First-principles data

According to r²SCAN+rVV10, Be4P2Te in P4_2/nmc, tetragonal has a pressure coefficient of the highest zone-center phonon frequency of 6.62 cm⁻¹ per GPa, a Gruneisen parameter of the highest-frequency Gamma-point phonon of 0.88, a pressure derivative of the highest Raman-active phonon frequency of 7.63 cm⁻¹ per GPa, a minimum Grüneisen parameter of zone-center modes above 50 cm⁻¹ of -2.37, a bulk modulus under hydrostatic pressure of 83 GPa and an ω_max(Γ) without LO-TO splitting of 621 cm^-1.